Simulation summary

Mg$_2$ZnO$_3$ [Immm] by G₀W₀@r²SCAN (with r²SCAN's spin-orbit coupling added) => computed least direct gap by G0W0 with spin-orbit coupling 6.36 eV, computed excess of the least direct gap over the band gap by G0W0 with spin-orbit coupling 0.72 eV
Cu$_7$Ni$_2$Te$_{12}$ [P$\bar{3}$1m] by r²SCAN+rVV10 => bulk modulus 69 GPa
Ti$_3$Se$_4$ [P6$_3$/m] by r²SCAN => bulk modulus 56 GPa
AuAlSnTe$_4$ [C2] by HSE06+D3 => net moment 0.00 μB per atom
Co$_3$Si$_7$ [Im$\bar{3}$m] by r²SCAN => density 5.01 g/cm³, energy above competing phases 125 meV/atom, cohesive energy 4.92 eV/atom
Mn2FeCo2 [I4/mmm] by r²SCAN => shear modulus 106 GPa, Young's modulus 259 GPa
Li$_2$PdCuH$_6$ [Fm$\bar{3}$m] by GGA-PBEsol => net moment 0.00 μB per atom
Ti$_2$Ta$_2$C$_3$O [R$\bar{3}$m] by r²SCAN => density 9.98 g/cm³, energy above competing phases 37 meV/atom, cohesive energy 7.69 eV/atom, states at Fermi level 0.36 per eV per atom
AlSi$_2$ON$_3$ [P2$_1$/m] by r²SCAN => density 3.11 g/cm³, energy above competing phases 66 meV/atom, cohesive energy 6.04 eV/atom [expt.: AlSi2ON3 (β, P63/m): density = 3.123 g/cm³ (calculated from lattice parameters)]
BaIn$_4$Se$_7$ [Pmn2$_1$], temperature: 300 by HSE06 => lattice thermal conductivity along c at 300 K by the Boltzmann equation in HSE06 0.54 W/(m K)
PF$_3$·2HF [P1] by the Bethe-Salpeter equation for an X-ray absorption spectrum (on r²SCAN's bands) => cross-section at the first peak of the P K edge by the Bethe-Salpeter equation 1.24 Mb
Zr2CN [R-3m], spin-orbit: if heavy by r²SCAN => phonon-limited resistivity at 300 K along the best direction in r2SCAN, with any correction for spin-orbit coupling 12.59 μΩ cm, ratio of the highest to the lowest resistivity by direction in r2SCAN, with any correction for spin-orbit coupling 1.04, phonon-limited resistivity at 77 K by Ziman's formula in r2SCAN, with any correction for spin-orbit coupling 0.80 μΩ cm, rise of the phonon-limited resistivity with temperature at 300 K in r2SCAN, with any correction for spin-orbit coupling 0.475 % per K, Drude lifetime of the electrons at 300 K in r2SCAN, with any correction for spin-orbit coupling 8.9 fs, plasma energy in r2SCAN, with any correction for spin-orbit coupling 6.55 eV
(3$\bar{2}$$\bar{1}$2)-oriented Mg$_3$Ti$_4$N$_7$ surface [R3] by r²SCAN => surface energy 1.24 J/m²
Ni$_3$InGa$_2$ [P6/mmm] by r²SCAN => phonon-limited resistivity at 300 K along the best direction 3.78 μΩ cm, ratio of the highest to the lowest resistivity by direction 7.32, phonon-limited resistivity at 77 K by Ziman's formula in r2SCAN 1.42 μΩ cm, rise of the phonon-limited resistivity with temperature at 300 K in r2SCAN 0.361 % per K, Drude lifetime of the electrons at 300 K in r2SCAN 18.1 fs, plasma energy in r2SCAN 5.51 eV
Li$_7$MgCu$_4$Si$_4$ [P$\bar{4}$3m] by r²SCAN => shear modulus 55 GPa, Young's modulus 132 GPa
Nb$_4$WBe$_2$Si [I4/mcm] by r²SCAN => net moment 0.00 μB per atom